cubic calcium hexafluorozirconate(001) slab (Fm-3m), thickness t = 4.3 Å by LDA -> electron affinity χ 2.75 eV
La2Ir5B4 (Fmmm), Co_Ir (site 2 of 3), sublattice concentration 1/15 by PBEsol -> density of electronic states g(E) within roughly 0.4 eV on either side of the Fermi level 0.307 states/eV per atom
TaW2 (I4/mmm), neutral Ta_W, W-rich environment, 27 atoms per supercell by r2SCAN -> formation energy 0.53 eV
ordered Cd0.2Zn0.8Te (Cm) by PBEsol -> harmonic average of the effective mass of holes over crystal directions 0.200 m_0, Voigt–Reuss–Hill shear modulus 21.58 GPa, Young's modulus (Voigt–Reuss–Hill average) 56.33 GPa, VRH Poisson's ratio 0.305, polycrystalline longitudinal elastic wave velocity v_l 3.648 km s⁻¹
SrCu3Si2 (P63/mmc) by PBEsol -> elastic constant C33 132.3 GPa, elastic constant C44 44.19 GPa, VRH Poisson's ratio 0.307, polycrystalline longitudinal elastic wave velocity v_l 5.057 km s⁻¹, polycrystalline shear wave velocity 2.670 km s⁻¹, elastic-constant Debye temperature T_D 349.3 K
SrCaNI (R-3m), (11-20) surface, 5.8 Å film by HSE06 -> surface energy σ 0.61 J/m^2
TaZn2 (P63/mmc), Hg substituting for Zn (6-fold site), 1 in 24 by HSE12 -> density of electronic states g(E) within roughly 0.4 eV on either side of the Fermi level 0.355 states/eV per atom
Hf2NiCu3Al2(11-20) slab (P3m1), thickness t = 10.4 Å by GAM -> work function 4.32 eV